formula; symmetry; system; method; remark; result
ordered Sn₀.₃Ge₀.₃Si₀.₄; #44; +1.5% (001) biaxial strain, out-of-plane dimension fixed; GFN1-xTB (tight binding); -; "elastic strain energy 5.280 meV atom⁻¹; direction-averaged in-plane stress σ_ip (positive for tension) 2.131 GPa"
Bi2Sb2SeTe5; Cm; +4.5% uniaxial strain along [010]; PET-MAD-S 1.6+D3(BJ) (machine-learned potential); -; "elastic strain energy 8.086 meV atom⁻¹; uniaxial tensile stress (negative in compression) 1.709 GPa"
Hf1 S8 Sn2 Ta1; -; two-dimensional (2D) nanosheet, biaxial strain ε_∥ = -0.75%; PET-OMat-S (machine-learned potential); -; "elastic strain energy 1.134 meV atom⁻¹; avg. in-plane σ_2D (tension > 0) -0.626 N/m"
N2 Nb1 Zr1; #141; under biaxial strain of +3% in the (001) plane; DFT (LDA); doubtful; elastic strain energy 41.03 meV atom⁻¹
Bi2Te2Se; R3m; +1.6% uniaxial strain along [1-100]; PET-OMat-S+D3(BJ) (machine-learned potential); -; "elastic strain energy 0.960 meV atom⁻¹; uniaxial tensile stress (negative in compression) 0.602 GPa"
Ta10Ge3Si3; Fmm2; +3% uniaxial strain along [001]; PET-OMat-S (machine-learned potential); -; "elastic strain energy 13.59 meV atom⁻¹; uniaxial tensile stress (negative in compression) 8.689 GPa"
Nb1 O8 Ti2 V1; #47; under biaxial strain of +2% in the (100) plane; SevenNet-0 (machine-learned potential); -; "elastic strain energy 7.334 meV atom⁻¹; direction-averaged in-plane stress σ_ip (positive for tension) 5.236 GPa"
rutile WO₂; #136; under biaxial strain of -2.4% in the (001) plane; DFT (LDA); -; "elastic strain energy 28.95 meV atom⁻¹; direction-averaged in-plane stress σ_ip (positive for tension) -17.76 GPa"
Ga1 In1 O3; #161; uniaxially strained by +3% along [0001]; DFT-r2SCAN; -; "elastic strain energy 6.366 meV atom⁻¹; uniaxial tensile stress (negative in compression) 6.213 GPa"
Co11Pd3; P3m1; -1.2% biaxial strain in the (0001) plane; MACE-MPA-0 (machine-learned potential); -; "elastic strain energy 4.729 meV atom⁻¹; direction-averaged in-plane stress σ_ip (positive for tension) -5.407 GPa"
rosiaite-type CaSb₂O₆; -; uniaxially strained by +1.5% along [11̄00]; DFT-PBEsol; -; "elastic strain energy 1.621 meV atom⁻¹; uniaxial tensile stress (negative in compression) 2.701 GPa"
Na4 O9 P2 Ti1; #67; uniaxially strained by +1% along [001]; DFT-PBEsol; -; "elastic strain energy 0.313 meV atom⁻¹; uniaxial tensile stress (negative in compression) 0.786 GPa"
ordered Hf₀.₅Zr₀.₅O₂; #88; uniaxially strained by +0.5% along [001]; DFT-PBE; -; "elastic strain energy 0.168 meV atom⁻¹; uniaxial tensile stress (negative in compression) 1.233 GPa"
B6 Ba1; #221; under biaxial strain of -2.4% in the (110) plane; PBE+D3(BJ); -; "elastic strain energy 15.09 meV atom⁻¹; direction-averaged in-plane stress σ_ip (positive for tension) -9.587 GPa"
As5 Ga5 In1 Sb1; #156; under biaxial strain of -2.4% in the (0001) plane; SevenNet-l3i5 (machine-learned potential); -; "elastic strain energy 9.560 meV atom⁻¹; direction-averaged in-plane stress σ_ip (positive for tension) -2.563 GPa"
Hf1 N2 Nb1; #8; +2% (001) biaxial strain, out-of-plane dimension fixed; PET-MAD-S 1.6 (machine-learned potential); -; "elastic strain energy 15.58 meV atom⁻¹; direction-averaged in-plane stress σ_ip (positive for tension) 10.45 GPa"
Pd3Ni5Si8; Cm; +3% uniaxial strain along [001], other dimensions held; PET-OMat-S (machine-learned potential); -; "elastic strain energy 9.103 meV atom⁻¹; uniaxial tensile stress (negative in compression) 7.076 GPa"
W3MoO12; I4mm; +0.8% uniaxial strain along [001]; DFT-r2SCAN; -; "elastic strain energy 0.261 meV atom⁻¹; uniaxial tensile stress (negative in compression) 0.987 GPa"
O4 Ti1 V1; #8; uniaxially strained by +3% along [010]; MACE-MPA-0 (machine-learned potential); -; "elastic strain energy 5.423 meV atom⁻¹; uniaxial tensile stress (negative in compression) 4.746 GPa"
Sn5Ge11; Pm; +1.6% biaxial strain in the (001) plane; DFT-PBEsol; -; "elastic strain energy 4.973 meV atom⁻¹; direction-averaged in-plane stress σ_ip (positive for tension) 1.974 GPa"
ordered Ge₀.₆Si₀.₄; #160; under biaxial strain of +1.5% in the (100) plane; SevenNet-l3i5 (machine-learned potential); -; "elastic strain energy 4.251 meV atom⁻¹; direction-averaged in-plane stress σ_ip (positive for tension) 1.996 GPa"
β-Y₂Si₂O₇; #12; +3% (001) biaxial strain, out-of-plane dimension fixed; PET-MAD-S 1.6+D3(BJ) (machine-learned potential); -; "elastic strain energy 23.63 meV atom⁻¹; direction-averaged in-plane stress σ_ip (positive for tension) 9.218 GPa"
natroxalate (NaCO₂); -; uniaxially strained by -1% along [010]; WC; -; "elastic strain energy 0.278 meV atom⁻¹; uniaxial tensile stress (negative in compression) -0.743 GPa"
WO3; P-421m; +2% biaxial strain in the (001) plane, other dimensions held; PET-OMat-S (machine-learned potential); doubtful; "elastic strain energy 15.12 meV atom⁻¹; direction-averaged in-plane stress σ_ip (positive for tension) 7.188 GPa"